Calculated properties

[r2SCAN+rVV10] glassy Ta2O5, reaction Ta-O + CH3OH → Ta-OCH3 + H-O of one molecule with one Ta-O bond, initial state with the molecule next to one representative site: d(Ta–O) = 1.84 Å, ∠Ta–O–Ta = 145°, attacked Ta neighbors 6 O, leaving O neighbors 2 Ta (remark: a learned potential made the glass; other bonds change too): distance between the attacked Ta and the leaving O = 1.85 Å, Ta(attacked)–O(molecule) distance = 4.14 Å, r(O_mol···H_transferred) = 1.04 Å, d(O_leaving–H_transferred) = 4.80 Å